Computed values

According to LAK on r2SCAN geometries, an O atom (bonded to 1 Ga and 2 Zn; 3.80 Å from the defect) at interstitial H (charge -1; as H on metal; nearest metals Ga at 1.6 Å, Zn at 2.4 Å, Zn at 2.4 Å, Zn at 2.8 Å and In at 3.0 Å) in low-density amorphous InGaZnO4 (5.24 g/cm³) (remark: such values missed their lab check; a learned potential made the glass; usually not the lowest form at this charge) has an oxygen-17 quadrupolar coupling C_Q of 4.04 MHz.